DFT results

When Ge incorporated on the Si sublattice paired with the Si vacancy in 4H-SiC in P63mc, #186 (both defect sites at hexagonal (h) Si positions, net magnetization 2 μB in charge state 0 and 3 μB in charge state -1, with charge state 0 in a metastable structure) is calculated with HISS (remark: the same atoms are lower as another defect; may be a broken-symmetry spin state; the pair isn't bound at some charges; this method missed its lab check), the transition level ε(0/-) measured from the VBM is 1.75 eV and the transition level ε(0/-) measured down from the CBM is 1.93 eV.

When B incorporated on the Si sublattice paired with Ge incorporated on the Si sublattice in low quartz (SiO2) (M_tot = 1 μ_B at q = -2, M_tot = 0 μ_B at q = -3, metastable state at q = -2) is calculated with r2SCAN meta-GGA (remark: it has rearranged away from the named sites; one charge is never the lowest (negative U); the pair isn't bound at some charges; an unsure charge correction; this method missed its lab check), the transition level ε(2-/3-) measured from the VBM is 4.33 eV and the transition level ε(2-/3-) measured down from the CBM is 2.27 eV.

We ran HSE06 hybrid DFT on Ag incorporated on the Hf sublattice in ordered Hf0.5Zr0.5O2 in P-1, #2 (chemically ordered alloy) (remark: less sure for a partly filled d or f shell; the host's gap may be too narrow) and found that its transition level ε(+/-) measured from the VBM is 1.33 eV, its transition level ε(+/-) measured down from the CBM is 4.12 eV, its transition level ε(-/2-) measured from the VBM is 2.07 eV, its transition level ε(-/2-) measured down from the CBM is 3.38 eV, its transition level ε(2-/3-) measured from the VBM is 2.88 eV and its transition level ε(2-/3-) measured down from the CBM is 2.56 eV.

We ran HISS on the Sc vacancy in cubic Sc2O3 (Sc site, CN = 6 (O), d_avg = 2.12 Å, M = 0 μB (q = -1), 1 μB (q = -2), metastable at q = -2) (remark: one charge is never the lowest (negative U); this method missed its lab check) and found that its transition level ε(-/2-) measured from the VBM is 2.52 eV and its transition level ε(-/2-) measured down from the CBM is 4.14 eV.

We ran r2SCAN+rVV10 with spin–orbit coupling on Si_int inside the layer in free-standing WSi2N4 monolayer (remark: the same atoms are lower as another defect; such values missed their lab check) and found that its transition level ε(+/0) measured from the VBM is 0.44 eV, its transition level ε(+/0) measured down from the CBM is 1.79 eV, its (+1/0) transition level referenced to vacuum is -4.77 eV, its transition level ε(0/-) measured from the VBM is 2.16 eV, its transition level ε(0/-) measured down from the CBM is 0.07 eV and its (0/-1) transition level referenced to vacuum is -3.06 eV.

We ran HSE06 hybrid DFT on Re incorporated on the Al sublattice in corundum (Al2O3) (lowest-energy configuration for each charge state) (remark: not checked against measurements) and found that its transition level ε(0/-) measured from the VBM is 6.05 eV, its pressure coefficient of the (0/-1) charge transition level with respect to the valence band edge is 10 meV/GPa and its pressure derivative of the (0/-1) level depth below the conduction-band minimum is 41 meV/GPa.

We ran r2SCAN meta-GGA on Si incorporated on the Hf sublattice paired with Si incorporated on the Hf sublattice in baddeleyite-type HfO2 (net magnetization 1 μB (q = +1), 0 μB (q = 0)) (remark: this method missed its lab check) and found that its transition level ε(+/0) measured from the VBM is 0.30 eV and its transition level ε(+/0) measured down from the CBM is 4.28 eV.

We ran HSE06 hybrid DFT on Al incorporated on the B sublattice in h-BN in P63/mmc, #194 (net magnetization 0 μB (q = 0), 1 μB (q = -1)) (remark: one charge is never the lowest (negative U)) and found that its transition level ε(0/-) measured from the VBM is 5.21 eV and its transition level ε(0/-) measured down from the CBM is 0.34 eV.

When B incorporated on the Be sublattice in wurtzite BeO (net magnetization 1 μB (q = 0), 0 μB (q = -1)) is calculated with DD-r2SCAN (remark: one charge is never the lowest (negative U)), the transition level ε(0/-) measured from the VBM is 8.11 eV and the transition level ε(0/-) measured down from the CBM is 3.60 eV.

We ran HSE06 hybrid DFT on Cd on Li's site in ferroelectric LiNbO3 in R3c (remark: the host's gap is unsure; this method missed its lab check) and found that its transition level ε(+/0) measured from the VBM is 4.68 eV and its transition level ε(+/0) measured down from the CBM is 0.45 eV.

When F on As's site in Al8SbAs7 in F-43m (an ordered alloy, on the 24g site with 4 Al neighbours at a mean 2.47 Å) is calculated with r2SCAN with HSE06 band edges, the transition level ε(2+/0) measured from the VBM is 0.61 eV and the transition level ε(2+/0) measured down from the CBM is 1.04 eV.

We ran r2SCAN meta-GGA on Ca incorporated on the Ga sublattice paired with P incorporated on the N sublattice in wurtzite GaN in P63mc, #186 (M_tot = 0 μ_B at q = +1, M_tot = 1 μ_B at q = 0, metastable state at q = 0) (remark: this method missed its lab check) and found that its transition level ε(+/0) measured from the VBM is 0.49 eV and its transition level ε(+/0) measured down from the CBM is 1.87 eV.

When K incorporated on the Ga sublattice in ordered Ga0.75Al0.25P in P-43m, #215 (chemically ordered alloy) is calculated with DD-RSH-CAM, the transition level ε(+/0) measured from the VBM is 0.33 eV, the transition level ε(+/0) measured down from the CBM is 2.05 eV, the transition level ε(0/-) measured from the VBM is 0.93 eV, the transition level ε(0/-) measured down from the CBM is 1.45 eV, the transition level ε(-/2-) measured from the VBM is 1.26 eV and the transition level ε(-/2-) measured down from the CBM is 1.11 eV.

When Mn incorporated on the Sr sublattice in Aurivillius-phase Ta2Bi2SrO9 in Cmc21, #36 is calculated with HSE06 hybrid DFT (remark: less sure for a partly filled d or f shell; a charge may not be stable; the host's gap is unsure; this method missed its lab check), the transition level ε(3+/2+) measured from the VBM is 0.47 eV, the transition level ε(3+/2+) measured down from the CBM is 3.29 eV, the transition level ε(2+/+) measured from the VBM is 0.66 eV and the transition level ε(2+/+) measured down from the CBM is 3.10 eV.

We ran HSE06 hybrid DFT on W in an interstitial position in luzonite-type Ga0.75Al0.25As (chemically ordered alloy) (remark: a lower state may be missing; spin-orbit coupling matters here, and is left out; less sure for a partly filled d or f shell; this method missed its lab check) and found that its transition level ε(2+/+) measured from the VBM is 0.48 eV, its transition level ε(2+/+) measured down from the CBM is 1.19 eV, its transition level ε(+/0) measured from the VBM is 0.95 eV and its transition level ε(+/0) measured down from the CBM is 0.72 eV.

When an extra Ni atom in amorphous SiOₓ with x = 1.5 (mean over cells' lowest sites) is calculated with r2SCAN+rVV10 on r2SCAN geometries (remark: not checked against measurements; the glass is a bond-switching model), the transition level ε(+/0) measured from the VBM is 0.43 eV and the transition level ε(0/-) measured from the VBM is 2.48 eV.